Computed values

r²SCAN predicts that a neutral Si vacancy (next to 6 Ni and 3 Pt) in Pt3Ni5GeSi3 (Pm) (24-atom cell, from the pure elements) has a defect formation energy of 2.30 eV.
WC predicts that a neutral La vacancy (next to 2 As, 3 S and 1 Se) in monoclinic La6As2SeS3 (C2/m) (36-atom supercell, referenced to the pure elements) (remark: doubtful: it includes the strain energy of another functional's geometry) has a defect formation energy of 3.61 eV.
r2SCAN+rVV10 predicts that a neutral Cr vacancy in orthorhombic Ca3CrN3 (Cmcm) (28-atom supercell, referenced to the pure elements) (remark: doubtful: it includes the strain energy of another functional's geometry) has a defect formation energy of 4.40 eV.
PBEsol gives a neutral Ba vacancy (14-fold site) in rhombohedral Ba6Mg7 (R-3m) (in the magnesium-rich limit, using a cell of 26 atoms) a defect formation energy of 0.77 eV.
PET-OMat-S (machine-learned potential) gives a neutral Ti vacancy (site 1 of 2) in Ti3NbRu4 (P4/mmm) (32-atom cell, from the pure elements) a defect formation energy of 3.27 eV.
r²SCAN predicts that a neutral Ge vacancy (next to 2 Ge and 2 Sn) in monoclinic ordered Sn0.5Ge0.5 (Cm) (in the tin-rich limit, using a cell of 36 atoms) has a defect formation energy of 1.74 eV.
TM predicts that a neutral Hf vacancy (site 3 of 3) in Hf6C5 (R-3m) (33-atom cell, C-rich) (remark: doubtful: it includes the strain energy of another functional's geometry) has a defect formation energy of 4.20 eV.
PBEsol gives a neutral Pt vacancy (next to 2 Pt and 8 Ti) in Ti3Pt5 (P4/mmm) (32-atom cell, Pt-rich) a defect formation energy of 2.62 eV.
HSE06 gives a neutral Pd vacancy in cubic Bi2Pd (Fm-3m) (in the palladium-rich limit, using a cell of 24 atoms) (remark: doubtful: it includes the strain energy of another functional's geometry) a defect formation energy of 1.59 eV.
LDA gives a neutral Ni vacancy in rhombohedral Mg2Ni3B (R-3m) (24-atom supercell, referenced to the pure elements) (remark: doubtful: it includes the strain energy of another functional's geometry) a defect formation energy of 1.96 eV.
PET-OMat-S+D3(BJ) (machine-learned potential) predicts that neutral P on the In site (next to 2 N) in orthorhombic In4NPAs2 (Pmm2) (32-atom supercell, referenced to the pure elements) has a defect formation energy of 1.05 eV.
r²SCAN gives a neutral Ge vacancy (site 2 of 3) in tetragonal La2PdCu3Ge4 (P-4m2) (30-atom supercell, referenced to the pure elements) a defect formation energy of 1.08 eV.
r²SCAN gives neutral Ga on the Pd site in tetragonal MgPd2Ga (P4/mmm) (32-atom supercell, referenced to the pure elements) a defect formation energy of 1.31 eV.
vdW-DF2 gives a neutral Se vacancy (site 7 of 9) in triclinic Ta2Se9 (P-1) (in the tantalum-rich limit, using a cell of 44 atoms) (remark: doubtful: it includes the strain energy of another functional's geometry) a defect formation energy of -0.28 eV.
PBEsol gives a neutral Sr vacancy in tetragonal SrMg2N2 (P4mm) (30-atom supercell, referenced to the pure elements) a defect formation energy of 4.03 eV.
PBEsol gives neutral Mn on the Nb site (site 4 of 5) in tetragonal Nb14WMn (P4/mmm) (32-atom supercell, referenced to the pure elements) a defect formation energy of 0.03 eV.